DFT results

DFT-r2SCAN gives orthorhombic RuCoNi2 in Imm2 an average DOS within approximately ±0.2 eV of the Fermi level of 0.894 states/eV per atom, an average Fermi velocity of 3.013 10⁵ m/s, a spin polarization P close to the Fermi level of -52.99 % and a max. atomic spin moment m_s of 1.873 Bohr magnetons.

DFT-r2SCAN predicts that orthorhombic HfZr2N in Cmc2_1 (under biaxial strain of -1.5% in the (010) plane) has an average DOS within approximately ±0.2 eV of the Fermi level of 0.628 states/eV per atom, an elastic strain energy of 7.222 meV atom⁻¹ and an average in-plane stress (σ_xx + σ_yy)/2 (tensile > 0) of -4.233 GPa.

DFT (LDA) predicts that L12 VRh3 has an average DOS within approximately ±0.2 eV of the Fermi level of 0.610 states/eV per atom and an average Fermi velocity of 4.805 10⁵ m/s.

LAK gives FeSi-type chromium monosilicide (uniaxial strain ∥ [110]: -1.5%) an average DOS within approximately ±0.2 eV of the Fermi level of 0.902 states/eV per atom.

rev-vdW-DF2 predicts that orthorhombic Ge3Se2S in Amm2 (under biaxial strain of -1.6% in the (001) plane) has an average DOS within approximately ±0.2 eV of the Fermi level of 0.084 states/eV per atom, an elastic strain energy of 3.150 meV atom⁻¹ and an average in-plane stress (σ_xx + σ_yy)/2 (tensile > 0) of -1.322 GPa.

vdW-DF2 gives cubic Pb2MgReO6 in Fm-3m an average DOS within approximately ±0.2 eV of the Fermi level of 0.381 states/eV per atom.

v2-sregTM predicts that layered perovskite Sr2MoO4 in I4/mmm (+1.2% shear strain between [110] and [001]) has an average DOS within approximately ±0.2 eV of the Fermi level of 0.361 states/eV per atom.

DFT-HSE06 gives trigonal V2Ru in P-3m1 an average DOS within approximately ±0.2 eV of the Fermi level of 0.457 states/eV per atom and an average Fermi velocity of 6.250 10⁵ m/s.

DFT-r2SCAN predicts that cubic iron in Fm-3m has an average DOS within approximately ±0.2 eV of the Fermi level of 0.815 states/eV per atom, an average Fermi velocity of 4.366 10⁵ m/s, a spin polarization P close to the Fermi level of -68.04 % and a max. atomic spin moment m_s of 2.874 Bohr magnetons. In experiments on Fe (γ (fcc)), the ordered moment is 0.7 μB (for Fe, precipitates in fcc copper, 1.5-4.6 K, neutron diffraction).

DFT (LDA) predicts that MnFe5CoNi in Immm (+3% biaxial strain in the (001) plane) has an average DOS within approximately ±0.2 eV of the Fermi level of 1.278 states/eV per atom, a spin polarization P close to the Fermi level of -4.12 % and a max. atomic spin moment m_s of 2.413 Bohr magnetons.

DFT-PBEsol gives cubic Sc3TiO in Pm-3m (remark: not the ground state) an average DOS within approximately ±0.2 eV of the Fermi level of 1.294 states/eV per atom, a spin polarization P close to the Fermi level of -8.86 %, a Voigt–Reuss–Hill shear modulus of 47.46 GPa, an E_VRH of 122.0 GPa, a second-order elastic constant C11 of 131.0 GPa and a second-order elastic constant C12 of 76.44 GPa.

DFT-r2SCAN predicts that rhombohedral MnFeCoNi in R3m has an average DOS within approximately ±0.2 eV of the Fermi level of 0.832 states/eV per atom, an average Fermi velocity of 2.897 10⁵ m/s, a spin polarization P close to the Fermi level of -51.56 % and a max. atomic spin moment m_s of 2.944 Bohr magnetons.